r2SCAN meta-GGA run on Al8Ni3Co (C2/m) (remark: doubtful: it includes the strain energy of another functional's geometry) finished: formation energy from the elements = -0.40 eV atom⁻¹
rVV10 run on V2ZrHfSi2Ge2 (Pmm2), superlattice, 2/2 stacking (remark: doubtful: it includes the strain energy of another functional's geometry) finished: formation energy from the elements = -0.19 eV atom⁻¹
DFT-LDA run on tantalum disulfide (TaS2), two-dimensional crystal (remark: doubtful: it includes the strain energy of another functional's geometry) finished: formation energy from the elements = -1.18 eV atom⁻¹
DFT (PBEsol) run on SnZnCu2Se2S2 (P-4), superlattice, 2/2 stacking finished: formation energy from the elements = -0.42 eV atom⁻¹
DFT (PBE) run on Zr2SrBaO6 (P4/mmm) finished: formation energy from the elements = -3.28 eV atom⁻¹
PW91 run on Mg2AuAgZnCd (P-6m2), 1 + 1 superlattice (remark: doubtful: it includes the strain energy of another functional's geometry) finished: formation energy from the elements = -0.26 eV atom⁻¹
DFT (PBE) run on Hf2LaKO6 (Pmm2) (remark: doubtful: it includes the strain energy of another functional's geometry) finished: formation energy from the elements = -3.21 eV atom⁻¹
MACE-MPA-0 (machine-learned potential) run on AuAgInSn (Pmm2), 1 + 1 superlattice (remark: doubtful: it relaxed to a cell whose proportions differ from the given one's by over 8%) finished: formation energy from the elements = -0.09 eV atom⁻¹
DFT-LDA run on MgCdZn2O4 (P4/mmm), 1 + 1 superlattice finished: formation energy from the elements = -1.84 eV atom⁻¹
MACE-MPA-0 (machine-learned potential) run on NiAs-type nickel bismuthide finished: formation energy from the elements = -0.04 eV atom⁻¹; vs measured: formation enthalpy -0.0404 eV/atom
PET-OMat-S (machine-learned potential) run on Ga2Al2P2AsSb (C2), superlattice, 1/1 stacking finished: formation energy from the elements = -0.37 eV atom⁻¹
SCAN run on CuCoAs4 (P-1) (remark: doubtful: it includes the strain energy of another functional's geometry) finished: formation energy from the elements = -0.08 eV atom⁻¹
r2SCAN meta-GGA run on rhodium silicide (RhSi) (Pnma) finished: formation energy from the elements = -0.85 eV atom⁻¹; vs measured: RhSi (P213): formation enthalpy -122.17 kJ/mol, or -0.63312 eV/atom
DFT (PBEsol) run on RuMo2TiN2 (Imm2) finished: formation energy from the elements = -0.60 eV atom⁻¹
r2SCAN meta-GGA run on ZnRu2Ge (P4/mmm) finished: formation energy from the elements = -0.12 eV atom⁻¹
rev-vdW-DF2 run on iron(II) bromide (FeBr2), two-dimensional crystal finished: formation energy from the elements = -0.58 eV atom⁻¹